Simulation summary

| Compound | Case | Method | Remark | Result |
|---|---|---|---|---|
| gaseous W(CO)5(NMe3) | name: pentacarbonyl(trimethylamine)tungsten | r²SCAN-D4//ωB97X-D3(BJ) | not checked against measurements | ionization energy without geometry relaxation 7.67 eV; adiabatic IP 7.61 eV; vertical first electron affinity 0.55 eV; EA_adiab 1.03 eV; negative-ion vertical detachment energy 1.29 eV |
| gaseous CrO2(OH)(OtBu) | name: (tert-butoxo)(hydroxo)dioxochromium | PBE0-D3(BJ)//ωB97X-D3(BJ) | not checked against measurements; the double hybrid and the other functionals disagree | ionization energy without geometry relaxation 10.31 eV; vertical first electron affinity 1.84 eV; EA_adiab 2.70 eV; negative-ion vertical detachment energy 3.62 eV |
| gaseous Cu(nacnac)(CNMe) | name: (N,N'-dimethyl-2,4-pentanediiminato)(methyl isocyanide)copper | PBE0-D3(BJ)//ωB97X-D3(BJ) | not checked against measurements | ionization energy without geometry relaxation 6.10 eV; adiabatic IP 6.02 eV |
| gaseous Hf(NHtBu)(OMe)3 | name: (tert-butylamido)trimethoxohafnium | ωB97M-V//ωB97X-D3(BJ) | not checked against measurements | ionization energy without geometry relaxation 8.05 eV; adiabatic IP 7.50 eV |
| gaseous S(OEt)2 | name: diethoxosulfur | r²SCAN-D4//ωB97X-D3(BJ) | not checked against measurements | ionization energy without geometry relaxation 8.23 eV; adiabatic IP 7.65 eV; EA_adiab 0.40 eV; negative-ion vertical detachment energy 2.34 eV |
| gaseous NbCl4(OiPr) | name: tetrachloro(isopropoxo)niobium | PBE0-D3(BJ)//ωB97X-D3(BJ) | not checked against measurements | ionization energy without geometry relaxation 10.25 eV; vertical first electron affinity 1.74 eV; EA_adiab 2.69 eV; negative-ion vertical detachment energy 2.95 eV |
| gaseous Mn(OH)(acac) | name: (acetylacetonato)(hydroxo)manganese | PBE0-D3(BJ)//ωB97X-D3(BJ) | not checked against measurements | ionization energy without geometry relaxation 8.28 eV; adiabatic IP 7.42 eV; vertical first electron affinity 0.18 eV; EA_adiab 0.47 eV; negative-ion vertical detachment energy 0.77 eV |
| gaseous Y(NCO)3 | name: tris(isocyanato)yttrium | PBE0-D3(BJ)//ωB97X-D3(BJ) | not checked against measurements | ionization energy without geometry relaxation 10.08 eV; adiabatic IP 9.90 eV; vertical first electron affinity 1.54 eV; EA_adiab 1.68 eV; negative-ion vertical detachment energy 1.98 eV |
| gaseous SiCl3(OAc) | name: (acetato)trichlorosilane | CCSD(T)//ωB97X-D3(BJ) | not checked against measurements | ionization energy without geometry relaxation 11.06 eV; adiabatic IP 10.40 eV; EA_adiab 0.53 eV; negative-ion vertical detachment energy 2.73 eV |
| gaseous BF3(thf) | name: trifluoro(tetrahydrofuran)boron | CCSD(T)//ωB97X-D3(BJ) | not checked against measurements | ionization energy without geometry relaxation 11.83 eV; adiabatic ionisation energy (cation relaxes to weakly associated fragments) 9.96 eV |
| gaseous PtCpMe3 | name: (cyclopentadienyl)trimethylplatinum | PBE0-D3(BJ)//ωB97X-D3(BJ) | not checked against measurements | ionization energy without geometry relaxation 7.86 eV; adiabatic IP 7.57 eV; adiabatic electron affinity (AEA) for forming the rearranged anion 0.31 eV; vertical detachment energy (VDE) of the structurally rearranged anion 2.70 eV |
| gaseous V(iPr)Cl3 | name: trichloro(isopropyl)vanadium | r²SCAN-D4//ωB97X-D3(BJ) | not checked against measurements; this method's vertical and adiabatic electronic energies are in an impossible order, so at least one is poor | ionization energy without geometry relaxation 8.12 eV; ionization energy (adiabatic, cation rearranged) 8.53 eV |
| gaseous CrCp(OH) | name: (cyclopentadienyl)(hydroxo)chromium | B2GP-PLYP-D3(BJ)//ωB97X-D3(BJ) | not checked against measurements | ionization energy without geometry relaxation 6.84 eV; adiabatic IP 6.39 eV; EA_adiab 0.58 eV; negative-ion vertical detachment energy 1.19 eV |
| gaseous SbMe2(OiPr) | name: isopropoxodimethylantimony | CCSD(T)//ωB97X-D3(BJ) | not checked against measurements | ionization energy without geometry relaxation 8.56 eV; adiabatic IP 8.04 eV |
| gaseous SbH2(OSiMe3) | name: dihydrido(trimethylsiloxo)antimony | B2GP-PLYP-D3(BJ)//ωB97X-D3(BJ) | not checked against measurements | ionization energy without geometry relaxation 9.49 eV; adiabatic ionisation energy (cation relaxes to weakly associated fragments) 8.19 eV; EA_adiab 0.24 eV; negative-ion vertical detachment energy 2.00 eV |
| gaseous As(NH2)(NHtBu)2 | name: aminobis(tert-butylamino)arsine | ωB97M-V//ωB97X-D3(BJ) | not checked against measurements | ionization energy without geometry relaxation 7.63 eV; adiabatic IP 7.37 eV |
| gaseous Co(NO) | name: nitrosylcobalt | PBE0-D3(BJ)//ωB97X-D3(BJ) | the double hybrid and the other functionals disagree; a ground state's spin is unsure; lacks the spin-orbit correction | ionization energy without geometry relaxation 7.44 eV |
| gaseous Si(OH)(OEt)2 | name: diethoxo(hydroxo)silicon | CCSD(T)//ωB97X-D3(BJ) | not checked against measurements | ionization energy without geometry relaxation 7.59 eV; adiabatic IP 6.03 eV; vertical first electron affinity 0.53 eV; EA_adiab 1.47 eV; negative-ion vertical detachment energy 2.47 eV |
| gaseous TiCl2(NEtMe) | name: dichloro(ethylmethylamido)titanium | CCSD(T)//ωB97X-D3(BJ) | not checked against measurements; a large triples correction | ionization energy without geometry relaxation 7.52 eV |
| gaseous Si(OMe)3(acac) | name: (acetylacetonato)trimethoxysilane | B2GP-PLYP-D3(BJ)//ωB97X-D3(BJ) | not checked against measurements | ionization energy without geometry relaxation 9.15 eV; adiabatic IP 8.11 eV; vertical first electron affinity 0.09 eV; EA_adiab 0.70 eV; negative-ion vertical detachment energy 1.15 eV |
| gaseous AsH2(NiPr2) | name: (diisopropylamino)arsine | r²SCAN-D4//ωB97X-D3(BJ) | not checked against measurements | ionization energy without geometry relaxation 7.61 eV |
| gaseous RhCp(NCMe) | name: (acetonitrile)(cyclopentadienyl)rhodium | PBE0-D3(BJ)//ωB97X-D3(BJ) | not checked against measurements | ionization energy without geometry relaxation 7.43 eV; ionization energy (adiabatic, cation rearranged) 6.00 eV; vertical first electron affinity 0.73 eV; negative-ion vertical detachment energy 1.42 eV |
| gaseous SbH(NEtMe)2 | name: bis(ethylmethylamido)hydridoantimony | PBE0-D3(BJ)//ωB97X-D3(BJ) | not checked against measurements | ionization energy without geometry relaxation 7.26 eV; adiabatic IP 6.95 eV |
| gaseous ZnMe(iBu) | name: isobutyl(methyl)zinc | CCSD(T)//ωB97X-D3(BJ) | - | ionization energy without geometry relaxation 8.93 eV |